DFT results

compound & space group & case & theory & remark & result \\
\hline
fluorinated α-Al2O3(0001), with 10.2 F per nm² & - & reaction Al* + F* + Zn(C2H5)2(g) → Al(C2H5)* + ZnF(C2H5)(g) at a top Al atom (originally bonded to 3 F and 3 O), in a rebuilt form of the surface, 1.37 nm² cell & RPBE//r²SCAN+rVV10 & not checked against measurements; a state may be metastable; the starting site has a lower form; the surface has many rebuilt forms, and lower ones may exist & ligand uptake energy (negative = exothermic) 0.70 eV \\
a-In–Ga–Zn–O with cation ratio In:Ga:Zn = 1:2:1 & - & O atom (bonded to 2 In and 1 Ga; to 1 In and 2 Ga without the defect; 1.98 Å from the defect) at an O vacancy (charge +2; the missing O was bonded to 1 In and 2 Ga; nearest metals In at 1.8 Å, Ga at 1.9 Å, Ga at 2.2 Å, Ga at 3.5 Å and Zn at 3.7 Å) & HSE06 on r²SCAN geometries & such values missed their lab check; a learned potential made the glass; includes a lasting rearrangement of the glass & C_Q(¹⁷O) 6.28 MHz \\
Rh self-diffusion along the Σ3 (111)[1-10] symmetric tilt grain boundary in fcc Rh & - & - & DFT (r2SCAN) & this method missed its lab check & E$_{m}$ of the Rh vacancy along [1$\bar{1}$0] 1.65 eV; E$_{m}$ of the Rh vacancy along [11$\bar{2}$] 1.65 eV; rhodium self-interstitial migration barrier, [1$\bar{1}$0] direction 0.37 eV; rhodium self-interstitial migration barrier, [11$\bar{2}$] direction 0.37 eV \\
gaseous [Al(NH2)3]2 & - & - & PBE0-D3(BJ) & - & dipole moment 0.15 D; HOMO level -6.43 eV; calculated ΔE$_{HOMO}$-LUMO 5.86 eV; zero-point vibrational energy 413.2 kJ/mol; molar entropy under standard conditions of pressure, 298 K 481 J/(mol K); calculated harmonic wavenumber of the strongest IR absorption band 830 cm^-1 \\
the gas-phase dissociation GeH(OMe)3⁻ → GeH(OMe)2 + OCH3⁻ & - & - & ωB97M-V//ωB97X-D3(BJ) & not checked against measurements; the ion is at best metastable & dissociation energy at 0 K 2.10 eV \\
gaseous TiH⁻ & - & triplet, anion of: titanium monohydride & ωB97X-D3(BJ) & - & d(Ti–H) 1.869 angstrom \\
bare Ru(0001) & - & reaction [CH3O3S]* + Hf(NMe2)4 → NMe2* + [CH3O3S]Hf(NMe2)3* (Hf(NMe2)4 = tetrakis(dimethylamido)hafnium) at a full inhibitor layer of methanesulfonic acid (bound by MeSO3H → CH3SO3* + ½ H2; 5.7 per nm²), 1.57 nm² cell & r²SCAN+rVV10 & not checked against measurements; a surface atom is drawn up, over an unknown barrier; from a constrained structure, not a true saddle; includes a rearrangement of the surface & apparent barrier (transition state vs. separated reactants) 4.77 eV; barrier height measured from the adsorbed state 5.48 eV \\
In-Ga-O in the amorphous phase (In:Ga at. ratio 1:5) & - & O atom (neighbours Ga at 1.79 Å (which has 4 O), Ga at 1.82 Å (4 O); 3.7 Å from the defect) at an O vacancy (charge +2; the missing O was bonded to 4 Ga; nearest metals Ga at 2.2 Å, Ga at 2.2 Å, Ga at 2.5 Å, Ga at 2.7 Å and Ga at 3.5 Å) & HSE06 on r²SCAN geometries & such values missed their lab check; a learned potential made the glass & C_Q(¹⁷O) 4.96 MHz; asymmetry parameter η of the electric field gradient tensor 0.83 \\
Ga-Zn-O in the amorphous phase (Ga:Zn at. ratio 1:1) & - & O atom (bonded to 2 Ga and 1 Zn; 2.72 Å from the defect) at an O vacancy holding two H (charge +2; as one H on metal and a hydroxyl; the missing O was bonded to 2 Ga and 1 Zn; nearest metals Ga at 1.7 Å, Ga at 2.1 Å, Zn at 2.2 Å, Zn at 3.3 Å and Zn at 3.5 Å) & LAK on r²SCAN geometries & such values missed their lab check; a learned potential made the glass & C_Q(¹⁷O) 4.57 MHz \\
gold (Au) & Fm$\bar{3}$m & jump of one solute Ti atom into a neighboring Au vacancy, 2.92 Å hop along (0, 0.5, 0.5) in fractional coordinates & RPBE + a wind-force scattering model & the same calculation in r2SCAN missed its lab check; the functionals differ widely; not relaxed in its magnetic state & electron-wind parameter K = ρZ_wind for I ∥ jump vector, counted negative when the wind drives the atom along the electron flow -494 uOhm cm \\
TiN(100) (clean surface) & - & tricarbonyl(trimethylenemethane)ruthenium adsorbed on a full inhibitor layer of butylamine (bound by BuNH2 → C4H10N* + ½ H2; 5.6 per nm²), less one molecule per cell,, simulation cell cross-section 1.78 nm² & transition-state theory on rev-vdW-DF2//r²SCAN+rVV10 & not checked against measurements; its electronic state is in doubt; with estimated vibrations & Arrhenius activation energy of molecular desorption at 250 °C 0.52 eV; log10 of the molecular desorption rate constant in s⁻¹ at 150 °C 11.3; log10 of the molecular desorption rate constant in s⁻¹ at 250 °C 12.6 \\
the 180° domain wall on (10-10) in wurtzite Ga0.750Y0.250N & - & the zigzag inversion boundary IDB*, one random arrangement of 216 sites & HSE06 on r²SCAN+rVV10 geometries & not checked against measurements & domain wall energy density 151 mJ/m²; mean energy barrier for one-step propagation of a planar domain wall 376 mJ/m² \\
free-standing rs-MgO(100) (bulk space group Fm-3m, thickness of 7 cation layers) & - & pristine surface, (3×3) cell & r²SCAN+rVV10 & the same calculation in HSE06 missed its lab check; the k-mesh can miss a band edge & bulk-referenced ionization potential (average of the two surfaces) 5.46 eV \\
bare Mo(110) versus AlN(0001), with NH2 on three in four of the top Al atoms and NH3 on the rest & - & initial uptake of dicarbonyl(methylcyclopentadienyl)(nitrosyl)molybdenum with no inhibitor, precursor at 10 Pa & transition-state theory on optB88-vdW//r²SCAN+rVV10 (no better than guessing on published processes) & r2SCAN+rVV10 missed its lab check on sticking probabilities; first steps on ideal surfaces, not a film's selectivity; this approach missed its lab check on selectivity; uptake on Mo(110) may be too high & decadic logarithm of the uptake rate ratio r(Mo(110))/r(AlN) at 150 °C 16.1; decadic logarithm of the uptake rate ratio r(Mo(110))/r(AlN) at 250 °C 14.0; decadic logarithm of the uptake rate ratio r(Mo(110))/r(AlN) at 350 °C 12.5 \\
gaseous Hf(OSi(NH2)3)Cp2Cl & - & - & ωB97X-D3(BJ) & - & dipole moment 2.54 D \\
tetragonal strontium titanium oxide & - & Ti vacancy, charge -3, spin 1/2, about C1 symmetry, nucleus: O with 1 Ti at 1.94 Å and 4 Sr at 2.44 to 3.05 Å, with the most spin & r²SCAN on HSE06 geometries & this charge is never the stable one; some of the distortion may be the host's own; in a test radical the isotropic part was over 25% off the all-electron value & ¹⁷O hyperfine coupling (A$_{xx}$ + A$_{yy}$ + A$_{zz}$)/3 -73.1 MHz; b(¹⁷O) in A∥ = a + 2b -101 MHz \\